DFT results

Crystal	Space group	System	Theory	Remark	Result
MgTaCo2	P4/mmm	-	PBEsol+DMFT	-	maximum PM-phase persistent d-shell moment 0.339 Bohr magnetons; max. instantaneous d moment 1.431 Bohr magnetons; effective mass enhancement 1.613
Sn4PbSeTe4	Cm	-	PET-OMat-S (machine-learned potential)	-	polycrystalline shear modulus in the Voigt-Reuss-Hill approximation 14.06 GPa; polycrystalline Young's modulus (Hill) 36.14 GPa; maximum zone-centre vibrational frequency of the computational cell 123.0 cm⁻¹; excess enthalpy over a mechanical mixture of C2/m Pb5SeTe4 and C2/m Sn5SeTe4 -1.101 meV atom⁻¹; Poisson's ratio (Voigt–Reuss–Hill average) 0.285; polycrystalline longitudinal sound velocity 2.691 km/s
PbSb2SnO6	R3	-	MACE-MPA-0+D3(BJ) (machine-learned potential)	-	elastic modulus C44 4.90 GPa; Poisson's ratio (Voigt–Reuss–Hill average) 0.348; polycrystalline longitudinal sound velocity 2.773 km/s; polycrystalline shear wave velocity 1.339 km/s; Debye temperature ΘD from the average sound velocity 168.9 K
La2Fe2Al2C	C2/m	+1.6% biaxial strain in the (001) plane	r²SCAN	-	a-axis length 11.52 angstrom; unit-cell edge length b 4.239 angstrom; c-axis lattice parameter 7.438 angstrom; ρ 5.538 g/cc; avg. NN distance rNN 2.234 angstrom; shortest bond length from Al to its first coordination sphere 2.394 angstrom
TiVNb2N2	Imm2	same cell size and shape as TiVMo2N2	r²SCAN	-	average DOS within approximately ±0.2 eV of the Fermi level 0.681 states/eV per atom; intraband plasma frequency ωp (isotropic average) 3.938 eV; product of resistivity and electron mean free path, averaged over directions 11.43 10⁻¹⁶ Ω m²
Ga2SiS	I-42d	-	r²SCAN-L	doubtful	reciprocal of the direction-averaged inverse hole effective mass 0.479 m₀
VIr2Rh	P4/mmm	-	HSE	-	enthalpy of formation -0.57 eV atom⁻¹
fluorite-type PtAl2	Fm-3m	-1.2% uniaxial strain along [001]	LDA	-	lowest optical phonon frequency at Γ (imaginary shown as negative) 243.9 cm⁻¹
NaInO2 (sodium indate)	R3m	-	r²SCAN	doubtful: two programs disagree under PBEsol	κL along the c axis at 300 K 5.509 W/(m K)
ordered PtSe1.2Te0.8	P3m1	under 2 GPa	r²SCAN+D3(BJ)	without LO-TO splitting	highest Γ-point phonon frequency 212 cm⁻¹
Li2CdBr4	P-42m	-	DSH	-	theoretical direct gap Eg,dir 6.169 eV
Mg2Zn2STe3	Pmm2	-	PET-MAD-S 1.6 (machine-learned potential)	-	enthalpy of formation -0.92 eV atom⁻¹
BaSr5SSe3Te2	Cm	-1.6% uniaxial strain along [100]	GGA-PBEsol	-	lowest optical phonon frequency at Γ (imaginary shown as negative) 47.85 cm⁻¹
delafossite CoPdO2	R-3m	-	PET-OMAD-S (machine-learned potential)	-	V/N 10.1 Å3/atom
ordered Hg0.6Mg0.4Se	R3m	-	SevenNet-0 (machine-learned potential)	-	lowest optical phonon frequency at Γ (imaginary shown as negative) 17.42 cm⁻¹
Na3AsSe4	I-43m	-	HSE	-	theoretical direct gap Eg,dir 1.651 eV